{"compound": "baddeleyite-type hafnia", "system": "S at the O position (S_O), on the O site with 3 Hf neighbours at a mean 2.08 Å, net spin 0 μB at charge +2 and 1 μB at charge +1", "method": "HSE06 + one-dimensional multiphonon theory", "remark": "it has rearranged away from the named sites; one charge is never the lowest (negative U); the host also self-traps holes; such values missed their lab check badly, and real capture can be far faster", "σp(T = 300 K) for direct multiphonon capture of a hole at a defect of charge +1 [cm²]": 1e-17, "σp(T = 150 K) for direct multiphonon capture of a hole at a defect of charge +1 [cm²]": 1.5e-18, "σp(T = 450 K) for direct multiphonon capture of a hole at a defect of charge +1 [cm²]": 2.3e-17, "nonradiative hole capture coefficient at 300 K, direct multiphonon emission, for a centre initially in charge state +1 [cm³/s]": 6.8e-11, "Ea(σp) near 300 K, q = +1 before capture [eV]": 0.06}
{"compound": "gallium(III) nitride", "system": "Hg at the Ga position (Hg_Ga), net spin 2 μB at charge +1 and 1 μB at charge 0", "method": "DD-r²SCAN + one-dimensional multiphonon theory with HSE06 coupling", "remark": "from an extrapolated curve; near or past the s-wave limit, so it only shows fast capture; such values missed their lab check badly, and real capture can be far faster", "σp(T = 300 K) for direct multiphonon capture of a hole at a defect of charge 0 [cm²]": 4.9e-14}
{"compound": "monoclinic gallium(III) oxide", "system": "H–vacancy complex (H_i–V_O), on the O site with 3 Ga neighbours at a mean 1.91 Å, net spin 0 μB at charge +3 and 1 μB at charge +2, in a metastable form at charge +3", "method": "HSE06 + one-dimensional multiphonon theory", "remark": "it has rearranged away from the named sites; one charge is never the lowest (negative U); the pair isn't bound at some charges; one vibration describes it poorly; from an extrapolated curve; near or past the s-wave limit, so it only shows fast capture; such values missed their lab check badly, and real capture can be far faster", "electron trapping cross-section at 300 K, direct multiphonon mechanism, trap charge +3 before capture [cm²]": 1.5e-11, "electron trapping cross-section at 150 K, direct multiphonon mechanism, trap charge +3 before capture [cm²]": 3.3e-11, "electron trapping cross-section at 450 K, direct multiphonon mechanism, trap charge +3 before capture [cm²]": 8.5e-12, "electron capture coefficient Cn at 300 K by direct multiphonon capture, initial charge state +3 [cm³/s]": 0.00033, "local Arrhenius activation energy of the electron-capture cross-section σn at about 300 K, trap charge +3 before capture [eV]": -0.03}
{"compound": "InGaZnO4", "space_group": "P2/m", "system": "Sn on Ga's site next to a vacancy of O, with its cations ordered, on the O site with 2 Ga + 2 Zn neighbours at a mean 1.99 Å, net spin 1 μB at charge +2 and 0 μB at charge +1", "method": "HISS + one-dimensional multiphonon theory with HSE06 coupling", "remark": "one charge is never the lowest (negative U); the pair isn't bound at some charges; other routes probably dominate; such values missed their lab check badly, and real capture can be far faster", "electron trapping cross-section at 300 K, direct multiphonon mechanism, trap charge +2 before capture [cm²]": 2.3e-16, "σp(T = 300 K) for direct multiphonon capture of a hole at a defect of charge +1 [cm²]": 1.6e-20}
{"compound": "β-silicon nitride", "space_group": "#176", "system": "Ir interstitial defect (Ir_i), net spin 1 μB at charge -2 and 0 μB at charge -3, in a metastable form at charge -2", "method": "HISS + one-dimensional multiphonon theory with HSE06 coupling", "remark": "one charge is never the lowest (negative U); the carrier changes its orbital on the way; the repulsion is overstated; depends on where the coupling is taken; such values missed their lab check badly, and real capture can be far faster", "electron trapping cross-section at 300 K, direct multiphonon mechanism, trap charge -2 before capture [cm²]": 1.9e-22}
{"compound": "diamond cubic Si", "space_group": "Fd-3m", "system": "Zn on Si's site next to a vacancy of Si, net spin 0 μB at charge 0 and 1 μB at charge -1", "method": "HSE06 + one-dimensional multiphonon theory", "remark": "it has rearranged away from the named sites; from an extrapolated curve; other routes probably dominate; such values missed their lab check badly, and real capture can be far faster", "electron trapping cross-section at 300 K, direct multiphonon mechanism, trap charge 0 before capture [cm²]": 1.6e-24, "electron trapping cross-section at 450 K, direct multiphonon mechanism, trap charge 0 before capture [cm²]": 6e-23, "electron capture coefficient Cn at 300 K by direct multiphonon capture, initial charge state 0 [cm³/s]": 3.3e-17}
{"compound": "α-aluminum oxide", "system": "vacancy on the Al sublattice (V_Al), net spin 2 μB at charge +1 and 3 μB at charge 0, in a metastable form at charge 0", "method": "HISS + one-dimensional multiphonon theory with HSE06 coupling", "remark": "a lower electronic state was found; the carrier changes its orbital on the way; one vibration describes it poorly; from an extrapolated curve; other routes probably dominate; such values missed their lab check badly, and real capture can be far faster", "electron trapping cross-section at 300 K, direct multiphonon mechanism, trap charge +1 before capture [cm²]": 5.1e-16}
{"compound": "4H-SiC", "space_group": "P63mc", "system": "Co on Si's site, on the hexagonal site of Si, net spin 0 μB at charge +1 and 1 μB at charge 0", "method": "DD-r²SCAN + one-dimensional multiphonon theory with HSE06 coupling", "remark": "a lower electronic state was found; other routes probably dominate; such values missed their lab check badly, and real capture can be far faster", "σp(T = 300 K) for direct multiphonon capture of a hole at a defect of charge 0 [cm²]": 1.1e-19}
{"compound": "bixbyite indium(III) oxide", "space_group": "#206", "system": "Cu at the In position (Cu_In), on the In site with 6 O neighbours at a mean 2.18 Å, net spin 2 μB at charge 0 and 1 μB at charge -1, in a metastable form at charge -1", "method": "DD-r²SCAN + one-dimensional multiphonon theory with HSE06 coupling", "remark": "the host also self-traps holes; from an extrapolated curve; other routes probably dominate; such values missed their lab check badly, and real capture can be far faster", "σp(T = 300 K) for direct multiphonon capture of a hole at a defect of charge -1 [cm²]": 3e-19}
{"compound": "germanium", "system": "H–C complex (H_i–C_Ge), net spin 1 μB at charge 0 and 0 μB at charge -1, in a metastable form at charge 0", "method": "DD-r²SCAN + one-dimensional multiphonon theory with HSE06 coupling", "remark": "it has rearranged away from the named sites; from an extrapolated curve; near or past the s-wave limit, so it only shows fast capture; such values missed their lab check badly, and real capture can be far faster", "σp(T = 300 K) for direct multiphonon capture of a hole at a defect of charge -1 [cm²]": 1.6e-13}
{"compound": "zincblende SiGe", "system": "Re at the Si position (Re_Si), an ordered alloy, net spin 1 μB at charge 0 and 0 μB at charge -1", "method": "r²SCAN + one-dimensional multiphonon theory with HSE06 coupling", "remark": "other routes probably dominate; such values missed their lab check badly, and real capture can be far faster", "electron trapping cross-section at 300 K, direct multiphonon mechanism, trap charge 0 before capture [cm²]": 1.4e-24}
{"compound": "alpha-quartz silicon dioxide", "space_group": "#154", "system": "Ir interstitial defect (Ir_i), net spin 1 μB at charge 0 and 0 μB at charge -1", "method": "DD-r²SCAN + one-dimensional multiphonon theory with HSE06 coupling", "remark": "depends on where the coupling is taken; such values missed their lab check badly, and real capture can be far faster", "electron trapping cross-section at 300 K, direct multiphonon mechanism, trap charge 0 before capture [cm²]": 2.9e-22}
{"compound": "zircon-type hafnium orthosilicate", "system": "H interstitial defect (H_i), net spin 0 μB at charge +1 and 1 μB at charge 0", "method": "HSE06 + one-dimensional multiphonon theory", "remark": "one charge is never the lowest (negative U); the carrier changes its orbital on the way; one vibration describes it poorly; such values missed their lab check badly, and real capture can be far faster", "σp(T = 300 K) for direct multiphonon capture of a hole at a defect of charge 0 [cm²]": 1.1e-19, "σp(T = 150 K) for direct multiphonon capture of a hole at a defect of charge 0 [cm²]": 4.2e-20, "σp(T = 450 K) for direct multiphonon capture of a hole at a defect of charge 0 [cm²]": 3.8e-19, "nonradiative hole capture coefficient at 300 K, direct multiphonon emission, for a centre initially in charge state 0 [cm³/s]": 6.7e-13, "Ea(σp) near 300 K, q = 0 before capture [eV]": 0.06}
{"compound": "gallium(III) arsenide", "system": "P at the Ga position (P_Ga), net spin 0 μB at charge +2 and 1 μB at charge +1", "method": "r²SCAN + one-dimensional multiphonon theory with HSE06 coupling", "remark": "other routes probably dominate; depends on where the coupling is taken; such values missed their lab check badly, and real capture can be far faster", "σp(T = 300 K) for direct multiphonon capture of a hole at a defect of charge +1 [cm²]": 4.7e-18}
{"compound": "baddeleyite (zirconium dioxide)", "system": "vacancy on the O sublattice (V_O), on the O site with 3 Zr neighbours at a mean 2.09 Å, net spin 0 μB at charge +2 and 1 μB at charge +1", "method": "r²SCAN + one-dimensional multiphonon theory with HSE06 coupling", "remark": "from an extrapolated curve; near or past the s-wave limit, so it only shows fast capture; such values missed their lab check badly, and real capture can be far faster", "electron trapping cross-section at 300 K, direct multiphonon mechanism, trap charge +2 before capture [cm²]": 5e-14}